Simulation summary

With rev-vdW-DF2, we obtain for an interstitial N atom beneath the Al3Ta(110) surface with Al termination (1.4 N/nm², most stable site at depth ≤ 2.15 Å) a largest displacement of a host atom of 0.27 Å and a strain energy of the host lattice of 0.42 eV.

With DFT (PBEsol), we obtain for polar orthorhombic ZrO2 with both Ge substitution (6.25% of cation sites) and uncompensated O-site vacancies (3.12% of O sites) (cell and ions relaxed to zero stress, single Zr30Ge2O62 SQS cell) (remark: not checked against measurements) a lattice constant a of 5.269 Å, a lattice constant b of 5.040 Å and a lattice constant c of 5.097 Å.